Within HSE06, an N vacancy near the interface of HfO2 on GaN(0001) (1.5 Å into the GaN from interface 1, the Ga face, (0001), of GaN against HfO2, at a site bonded to 4 Ga) (remark: one site in one model; a metastable level; the defect moves or rebonds away from this site; includes a wider rearrangement of the stack; this method missed its lab check; includes rebonding) is found to have a vertical charge transition level above the GaN VBM (charge +2 → +1) of 2.56 eV, a Franck-Condon shift in the final state of the +2 → +1 charge transition of 1.10 eV, a vertical charge transition level above the GaN VBM (charge +1 → +2) of 0.47 eV, a Franck-Condon shift in the final state of the +1 → +2 charge transition of 0.99 eV and a mass-weighted displacement ΔQ between charge states +2 and +1 of 3.5 amu^½ Å.